At the r²SCAN level, τ-boride Ni$_{21}$Sn$_{2}$B$_{6}$ shows a net magnetic moment μ of 0.05 Bohr magnetons per atom.

According to r²SCAN, La$_{4}$TeS$_{3}$(01$\bar{1}$8) surface in R$\bar{3}$m, No. 166 has an electron work function of 2.24 eV.

According to r²SCAN, with faces that a learned potential relaxed and DFT didn't, Hf$_{6}$Pb$_{2}$Si in P$\bar{6}$2m, No. 189 has a nanoparticle formation energy ΔE$_{f}$ at a size of 5 nm, using slab models relaxed only with a machine-learned interatomic potential of -0.064 eV atom⁻¹.

At the r²SCAN level, magnesium indium sulfide in Fd$\bar{3}$m, No. 227 shows an ε$_{elec}$ from r2SCAN of 5.60.

At the r²SCAN level, HfSn in P2$_{1}$3, No. 198 shows a net magnetic moment μ of 0.00 Bohr magnetons per atom.

According to PBEsol, Nb$_{12}$InSn$_{3}$(0 0 1) surface in Pmmm, No. 47 has a surface formation energy of 2.20 J m-2.

At the r²SCAN level, In$_{2}$TeSe$_{4}$ in I4/m, No. 87 shows a volumetric mass density of 5.35 g/cm3, a formation energy with respect to competing phases of 0 meV per atom and an atomisation energy per atom of 2.95 eV atom⁻¹.

In experiments on Ga2O3 (R-3c), the band gap is 5.1 eV (α, corundum). At the GW (G0W0@r²SCAN) level, α-gallium oxide (start: r²SCAN) shows a theoretical band gap E$_{g}$ of 5.24 eV.

According to r²SCAN, the (10-11) surface of Hf2NiAl3 in R-3m (no spin) has a surface formation energy of 1.97 J m-2.

According to HSE06, strontium pyrophosphate in P$\bar{1}$, No. 2 has a theoretical band gap E$_{g}$ of 7.02 eV.

At the the study of adsorption in HSE06+D4 (starting from r²SCAN's structures) level, Pt$_{3}$Cu$_{2}$(0001) surface in R$\bar{3}$m, No. 166 shows a H* adsorption energy ΔE$_{ads}$ (hybrid DFT, HSE06+D4) of -0.49 eV, an E$_{ads}$ of CO (HSE06+D4) of -1.50 eV and a HSE06+D4 adsorption energy difference ΔE_H* − ΔE_CO* of 1.02 eV.

At the HSE06 level, B$_{8}$O in Cm, No. 8 shows a theoretical band gap E$_{g}$ of 3.15 eV.